DFT results

Within r2SCAN+U, LiMnF4 in P21/c is found to have a ⟨μ_spin(Mn)⟩ including induced moments of 4 Bohr magnetons.

Within r2SCAN+U, Bi2NiTiO6 in P2_1/c, #14 is found to have a ⟨μ_spin(Ni)⟩ including induced moments of 2 Bohr magnetons.

TiVI6 in P-31m was studied in r2SCAN+U+rVV10, where its ⟨μ_spin(V)⟩ including induced moments equals 3 Bohr magnetons.

Within r2SCAN+U, low-temperature NaTiSi2O6 pyroxene is found to have a ⟨μ_spin(Ti)⟩ including induced moments of 1 Bohr magnetons.

Within r2SCAN, AgCrGeSe3 in Cmcm, #63 is found to have a ⟨μ_spin(Cr)⟩ including induced moments of 3 Bohr magnetons.

GdZnAsO in P4/nmm, #129 was studied in r2SCAN, where its ⟨μ_spin(Gd)⟩ including induced moments equals 7 Bohr magnetons.

IrO2 in Pa-3 was studied in r2SCAN, where its ⟨μ_spin(Ir)⟩ including induced moments equals 0.62 Bohr magnetons.

La2ScSn2 in P4/mbm, #127 was studied in r2SCAN, where its ⟨μ_spin(Sc)⟩ including induced moments equals 0.54 Bohr magnetons.

Within r2SCAN+U, PbEuTe2 in P4/mmm, #123 is found to have a ⟨μ_spin(Eu)⟩ including induced moments of 6.98 Bohr magnetons.

Within r2SCAN+U, LiMoSiO4 in Cmcm, #63 is found to have a ⟨μ_spin(Mo)⟩ including induced moments of 3 Bohr magnetons.

ScZrSi in P-62m, #189 was studied in r2SCAN (remark: With all its spins parallel, the crystal lies 15 meV per spin above this order in r2SCAN, which is far more than in the model. So its spins don't follow the model, and none of these values can be relied on), where its ⟨μ_spin(Zr)⟩ including induced moments equals 1.8 Bohr magnetons.

Within r2SCAN, double perovskite Ba2CoReO6 is found to have a ⟨μ_spin(Co)⟩ including induced moments of 2.63 Bohr magnetons and a ⟨μ_spin(Re)⟩ including induced moments of 0.63 Bohr magnetons.